scandium sesquisulfide (Pnma, no. 62) / r2SCAN meta-GGA / electron mass (along c): 0.89 m_e / electron mass (along b): 1.1 m_e / electron mass (along a): 1.9 m_e
MgTiPdIn (P4mm, no. 99) / r2SCAN meta-GGA / resistivity times mean free path along worst axis: 18.2 ×10⁻¹⁶ Ω m² / spin polarisation of current: -19 %
Rh2SnSb (Pmc21) / r2SCAN meta-GGA / volume: 18.6 Å³ per atom
ordered Hf0.5Ti0.5N (R-3m, no. 166) / r2SCAN meta-GGA / absorption of a small sphere in water (400 to 700 nm): 52 μm²/μm³ / absorption of a small sphere in water (700 to 1350 nm): 1.8 μm²/μm³
CsSmCdTe3 (Cmcm, no. 63) / r2SCAN+rVV10 / electron density of states mass: 0.83 m_e / effective density of conduction states at 300 K: 1.9e+19 per cm³ / distance to the next conduction band: 0.14 eV / hole mass: 0.50 m_e / hole density of states mass: 0.75 m_e / effective density of valence states at 300 K: 1.6e+19 per cm³
Cs2CuCl3 (C2/c, no. 15) / r2SCAN+rVV10 shifted to the HSE06 gap / onset of direct absorption at 1 per μm: 4.49 eV / calculated onset above band gap: 0.14 eV / onset of direct absorption at 10 per μm: 5.84 eV / direct absorption at 589 nm: 0.00 per μm / efficiency of an ideal solar cell 0.5 μm thick by direct absorption: 0.0 %
C20H13ClO3 (P-1) / r2SCAN+rVV10 shifted to the HSE06 gap / onset of direct absorption at 1 per μm: 4.06 eV / calculated onset above band gap: 0.03 eV / onset of direct absorption at 10 per μm: 4.16 eV / direct absorption at 589 nm: 0.00 per μm / efficiency of an ideal solar cell 0.5 μm thick by direct absorption: 0.0 %
Rh4SiB (C2/c) / r2SCAN meta-GGA / formation energy: -0.49 eV per atom
Ti6TaIr5 (Cmmm, no. 65) / r2SCAN meta-GGA / absorption of a small sphere in water (400 to 700 nm): 12 μm²/μm³ / absorption of a small sphere in water (700 to 1350 nm): 3.1 μm²/μm³
AgZn3InS5 (P1, no. 1) / r2SCAN meta-GGA / electrons per atom (filled shells, Ag 4d): 9.8 / band centre from the valence band top (filled shells, Ag 4d): -2.59 eV / electrons per atom (filled shells, Zn 3d): 10 / band centre from the valence band top (filled shells, Zn 3d): -6.40 eV / electrons per atom (filled shells, In 5s): 0.9 / band centre from the valence band top (filled shells, In 5s): -6.87 eV
K2LiVAs2 (Ibam, no. 72) / HSE06 hybrid DFT / calculated least direct gap: 0.84 eV
V6Ga2C (I4/mmm, no. 139) / r2SCAN meta-GGA / resistivity times mean free path along worst axis: 35.2 ×10⁻¹⁶ Ω m²
Sc5Ir4Ga (P4/mmm, no. 123) / r2SCAN meta-GGA / plasma frequency: 3.38 eV / rms Fermi velocity: 5.18 ×10⁵ m/s / resistivity times mean free path: 24.4 ×10⁻¹⁶ Ω m² / lowest plasma frequency: 3.18 eV / highest plasma frequency: 3.77 eV / resistivity times mean free path along best axis: 23.1 ×10⁻¹⁶ Ω m²
Yb5Sn3 (P6_3/mcm, no. 193) / r2SCAN meta-GGA / magnetisation: 0.045 T / spin polarisation at Fermi level: -51 %
LaCuZn2 (Cmcm) / r2SCAN meta-GGA / plasma frequency: 3.49 eV / rms Fermi velocity: 4.68 ×10⁵ m/s / resistivity times mean free path: 20.2 ×10⁻¹⁶ Ω m² / lowest plasma frequency: 3.26 eV / highest plasma frequency: 3.89 eV / resistivity times mean free path along best axis: 17.8 ×10⁻¹⁶ Ω m²
Au4Sb (I4/m, no. 87) / r2SCAN meta-GGA / unscreened plasma energy of free electrons: 5.64 eV / plasmonic quality −ε1/ε2 at 633 nm: 0.70 / sunlight absorbed by an opaque piece: 28 % / daylight through a 10 nm film: 19 % / width of hyperbolic range: 0.00 eV / mean interband ε2 from 800 to 2500 nm: 58